Simulation summary

Within r²SCAN, NiPtZn₃ (C2/c) is found to have a nearest-neighbour bond length d(Ni–Zn) of 2.57 angstrom and a nearest-neighbour bond length d(Pt–Zn) of 2.59 angstrom. Within r²SCAN, BiAuOS (P21) is found to have a nearest-neighbour bond length d(Bi–O) of 2.21 angstrom and a nearest-neighbour bond length d(Au–S) of 2.29 angstrom. Bi (Cmmm) was studied in r2SCAN+rVV10, where its minimum Bi–Bi interatomic distance equals 3.11 angstrom. Rb₃La₂BiSe₆ (C2/m) was studied in r2SCAN+rVV10, where its nearest-neighbour bond length d(Bi–Se) equals 2.98 angstrom, its nearest-neighbour bond length d(La–Se) equals 3.02 angstrom and its nearest-neighbour bond length d(Rb–Se) equals 3.43 angstrom. Sc5Al2Bi (I4/mcm) was studied in r²SCAN, where its nearest-neighbour bond length d(Sc–Al) equals 2.84 angstrom and its nearest-neighbour bond length d(Sc–Bi) equals 3.01 angstrom. Tl₂VBr₂Cl₄ (C2/m) was studied in r2SCAN+U+rVV10, where its nearest-neighbour bond length d(V–Cl) equals 2.29 angstrom, its nearest-neighbour bond length d(V–Br) equals 2.52 angstrom and its nearest-neighbour bond length d(Tl–Cl) equals 3.30 angstrom. Within r2SCAN+U, Ca₂CoVO₆ (P2₁/m) is found to have a nearest-neighbour bond length d(V–O) of 1.86 angstrom, a nearest-neighbour bond length d(Co–O) of 1.89 angstrom and a nearest-neighbour bond length d(Ca–O) of 2.34 angstrom. Sc₉MgZr₂ (P4/mmm) was studied in r²SCAN, where its minimum Sc–Sc interatomic distance equals 3.19 angstrom, its nearest-neighbour bond length d(Sc–Zr) equals 3.21 angstrom and its nearest-neighbour bond length d(Sc–Mg) equals 3.28 angstrom. Within r2SCAN+U+rVV10, Ti₂I₃Cl₃ (Pm) is found to have a nearest-neighbour bond length d(Ti–Cl) of 2.42 angstrom and a nearest-neighbour bond length d(Ti–I) of 2.80 angstrom. Ni₆ZnIn (P4/mmm) was studied in r²SCAN, where its minimum Ni–Ni interatomic distance equals 2.46 angstrom, its nearest-neighbour bond length d(Ni–Zn) equals 2.50 angstrom and its nearest-neighbour bond length d(Ni–In) equals 2.57 angstrom. TbCr₄Al₈ (I4/mmm) was studied in r²SCAN, where its minimum Cr–Cr interatomic distance equals 2.59 angstrom, its nearest-neighbour bond length d(Cr–Al) equals 2.61 angstrom, its minimum Al–Al interatomic distance equals 2.73 angstrom and its nearest-neighbour bond length d(Tb–Al) equals 3.15 angstrom. CaOsBr₆ (C2/m) was studied in r2SCAN+rVV10, where its nearest-neighbour bond length d(Os–Br) equals 2.49 angstrom and its nearest-neighbour bond length d(Ca–Br) equals 2.87 angstrom.